Calculations on NiAu4Ag in P4/mmm with MACE-MPA-0 (machine-learned potential) (remark: without LO-TO splitting) yield a highest optical phonon frequency at Γ of 178 cm-1.
Calculations on a Ti substitutional on Nb in cubic perovskite BaNbO3 in Pm-3m (25% Ti) with hybrid DFT (HSE06) yield an average DOS within approximately ±0.4 eV of the Fermi level of 0.227 states/eV per atom.
With DFT (r2SCAN), we obtain for a F substitutional on O (3-fold site) in CsOsNO3 in Pnma (1 in 12) a total spin magnetic moment of the cell of 1 μ_B.
With DFT-PBEsol, we obtain for Ta3Mo2Rh in P4/mmm a lowest zone-centre optic mode frequency (negative when imaginary) of 71.93 cm-1.